Computed values

| Formula | Symmetry | Method | Compression modulus [GPa] |
|---|---|---|---|
| BaSrZnAg | F-43m, cubic | DFT-PBEsol | 28 |
| MgHfZn | P4/nmm, tetragonal | DFT-PBEsol | 71 |
| ZrSi4C5 | I-4 | DFT-HSE06 | 208 |
| CaMgZn₂Bi₂N₆ | P1, triclinic | PET-OMAD-S (machine-learned potential) | 110 |
| WAuNi₂ | I-4m2, tetragonal | MACE-MPA-0 (machine-learned potential) | 237 |
| K₂AcLaTe₄ | P2/m, monoclinic | DFT-PBEsol | 26 |
| Ca₂ScAg₃ | P4/mmm, tetragonal | HSEsol | 51 |
| Sr3CaS2O2 | Cmmm | MACE-MPA-0+D3(BJ) (machine-learned potential) | 66 |